Calculated properties

Calculations on CuPdO2 [Pmna] with Slack's formula on r2SCAN+U's elastic constants yield a lattice thermal conductivity at 300 K from the Slack model of 1.7 W/mK.
With Slack's formula on r2SCAN's elastic constants, we obtain for RbNbO3 [P4mm] a lattice thermal conductivity at 300 K from the Slack model of 5.2 W/mK.
Calculations on Na2TaNbO4 [P-3m1] with Slack's formula on r2SCAN's elastic constants yield a lattice thermal conductivity at 300 K from the Slack model of 19.6 W/mK.
Calculations on CuBe3AlO5 [R3m] with Slack's formula on r2SCAN's elastic constants yield a lattice thermal conductivity at 300 K from the Slack model of 29.9 W/mK.
With Slack's formula on r2SCAN+rVV10's elastic constants, we obtain for CsKSb [Pnma] a lattice thermal conductivity at 300 K from the Slack model of 0.4 W/mK.
Calculations on Ca2CuZnAl2Sb2O12 [P42/n] with Slack's formula on r2SCAN's elastic constants yield a lattice thermal conductivity at 300 K from the Slack model of 11.3 W/mK.
Calculations on TiVO3 [R3c] with Slack's formula on r2SCAN's elastic constants yield a lattice thermal conductivity at 300 K from the Slack model of 10.9 W/mK.
Calculations on LaNiAsO6 [P6322] with Slack's formula on r2SCAN's elastic constants yield a lattice thermal conductivity at 300 K from the Slack model of 3.9 W/mK.